a-InZnO (In:Zn = 2:1), Zn atom (neighbours O at 1.94, 1.95 and 1.99 Å; H at 1.80 Å; nearest metal Zn at 2.92 Å; 1.8 Å from the defect) at an O vacancy holding one H (charge -1; as H on metal; the missing O was bonded to 2 In and 2 Zn; nearest metals Zn at 1.8 Å, In at 1.8 Å, Zn at 2.3 Å, In at 2.3 Å and Zn at 3.3 Å); LAK on r²SCAN geometries (remark: such values missed their lab check; a learned potential made the glass; the structure isn't a minimum in HSE06; it may ionize in a larger cell; metals trap two of the electrons, and in HSE06 such forms are almost never as stable as charge +1); ⁶⁷Zn quadrupole coupling C_Q (eQV_zz/h) 31.7 MHz; η_Q 0.51
OSG network (SiCOH) of composition Si₃₂C₁₆O₄₈H₃₂ whose bridging units are 25% CH₂, reaction Si-C + H2S → Si-SH + H-C of one molecule with one Si-C bond, one representative site, d(Si–C) = 1.85 Å, attacked Si bound to 2 O + 2 C, leaving C to 2 H + 2 Si, ∠Si–C–X = 110°, 110°, 111°; r²SCAN on r²SCAN+rVV10 geometries (remark: the same calculation in r2SCAN+rVV10 missed its lab check on reaction energies; the glass is a bond-switching model); Δ_rE relative to the infinitely separated molecule and glass, negative if exoergic 0.63 eV
sublimation 1/2 Ga2(C11H23NO3)2(Me)2(s) → GaC12H26NO3(g) (C11H23NO3 has SMILES COCCN(CC(C)(C)[O-])CC(C)(C)[O-]), molecular solid of P-1 symmetry, primitive cell containing 1 formula unit, packing assumed from the corresponding aluminum compound; PBE0-D4//rev-vdW-DF2 (remark: the same calculation in rev-vdW-DF2 missed its lab check on differences between like compounds); electronic sublimation energy (no vibrational corrections) 154.0 kJ mol⁻¹; molar sublimation enthalpy Δ_subH_m(298 K) 148.3 kJ mol⁻¹
pristine GaSb(110), etch step HF(g) → F (on 1 Ga) + H (on 1 Sb) (HF splitting its H-F bond, starting over Ga and Sb), A_cell = 1.58 nm²; r²SCAN+rVV10; scissile F–H bond length in the transition structure 1.39 Å; transition-state imaginary frequency ν‡ (lower limit) 809 cm-1